| formula | symmetry | case | functional | remark | result |
|---|---|---|---|---|---|
| rhombohedral K₃MoO₃F₃ | R3 | - | r2SCAN | - | lowest optical phonon at the zone centre (negative if imaginary) 76.86 cm⁻¹; mean electronic relative permittivity 2.391; long-wavelength refractive index (mean over directions) 1.546; birefringence (extraordinary less ordinary index) -0.070 |
| rhombohedral SnGeBi₂Se₅ | R3m | - | LDA | - | lowest optical phonon at the zone centre (negative if imaginary) 27.51 cm⁻¹ |
| NbNi3 | Pmmn | -0.8% biaxial strain in the (010) plane | PBEsol | - | lowest optical phonon at the zone centre (negative if imaginary) 149.7 cm⁻¹ |
| tetragonal CaAgZnSi₂ | I4̄m2 | +1.5% biaxial strain in the (001) plane | HSEsol | - | lowest optical phonon at the zone centre (negative if imaginary) 86.44 cm⁻¹ |
| cubic HfRuNiAl | F4̄3m | - | r2SCAN | - | lowest optical phonon at the zone centre (negative if imaginary) 185.7 cm⁻¹ |
| monoclinic Ag₂Au₂SnPbO₄ | C2 | +1% biaxial strain in the (001) plane, other dimensions held | r2SCAN | - | lowest optical phonon at the zone centre (negative if imaginary) 25.03 cm⁻¹; mean electronic relative permittivity 7.565; long-wavelength refractive index (mean over directions) 2.750 |
| orthorhombic ordered In₁.₅Ga₀.₅NAs | Amm2 | - | r2SCAN | - | lowest optical phonon at the zone centre (negative if imaginary) 49.16 cm⁻¹ |
| SrO2 | C2/c | at 7.5 GPa | PBEsol | - | lowest optical phonon at the zone centre (negative if imaginary) 59.29 cm⁻¹ |
| rhombohedral ordered In₀.₅Ga₂.₅BSb₄ | R3m | -1% uniaxial strain along [11-20] | PBEsol | - | lowest optical phonon at the zone centre (negative if imaginary) 22.55 cm⁻¹ |
| tetragonal ordered HgSn₀.₅Ge₀.₅As₂ | I4̄ | - | r2SCAN | metallic, and in good metals electrons carry most of the heat; the lattice part leaves out scattering by electrons, so may be too high | lowest optical phonon at the zone centre (negative if imaginary) 22.35 cm⁻¹; lattice thermal conductivity across the c axis at 300 K 1.145 W/(m K) |
| CsLiHfF6 | P312 | - | r2SCAN | - | lowest optical phonon at the zone centre (negative if imaginary) 45.95 cm⁻¹; mean electronic relative permittivity 1.972; long-wavelength refractive index (mean over directions) 1.404; birefringence (extraordinary less ordinary index) 0.000 |
| cubic Mn₂CoSn | F4̄3m | +2% biaxial strain in the (111) plane, other dimensions held | PBEsol | doubtful | lowest optical phonon at the zone centre (negative if imaginary) 173.8 cm⁻¹ |